First-principles data

Crystal  Space group  System  Functional  Remark  Result
tin ditelluride  P-3m1, trigonal  neutral tellurium interstitial, periodic cell with 27 atoms  MS0  doubtful: the cell, or its vacuum, may be too small for this result  mean density of states in a window of roughly ±0.4 eV centred on E_F 0.519 states/eV per atom
Ge1 Y1 Zr1  I4/mmm, tetragonal  -  MACE-MPA-0 (machine-learned potential)  -  VRH shear modulus G 44.64 GPa; Young's modulus (Voigt–Reuss–Hill average) 111.0 GPa; elastic stiffness c11 115.6 GPa; elastic stiffness c12 62.71 GPa; elastic stiffness c13 41.73 GPa; elastic stiffness c33 126.4 GPa
BeHg3S4  P-43m  -  optB86b-vdW  -  theoretical E_g 0.32 eV
Co1 Ge1 La1 Pb1 Si1  Imm2, orthorhombic  -  r²SCAN  -  mean density of states in a window of roughly ±0.4 eV centred on E_F 0.393 states/eV per atom; VRH shear modulus G 45.26 GPa; Young's modulus (Voigt–Reuss–Hill average) 115.6 GPa; ΔE_mix vs. I4mm LaCoGe2Si and I4mm LaCoPb2Si 45.6 meV per atom; Poisson's ratio (Voigt–Reuss–Hill average) 0.277; aggregate compressional wave velocity V_P 4.242 km/s
Ge2 Nb9 Pd25  C2, monoclinic  dopants on mutually distant sites  r2SCAN-L  -  mean density of states in a window of roughly ±0.4 eV centred on E_F 0.615 states/eV per atom
TaV5W4  P4/mmm  -  PET-MAD-S 1.6 (machine-learned potential)  -  formation energy from the elements -0.12 eV per atom
Al1 La2 Si1  P21/m, monoclinic  (100) slab, thickness t = 17.5 Å  r2SCAN+D4  -  work function Φ 3.54 eV
Cu1 Ir2 Mg3  C2/m, monoclinic  silver-on-iridium substitution, 1/8 substitution  r²SCAN  -  mean density of states in a window of roughly ±0.4 eV centred on E_F 0.276 states/eV per atom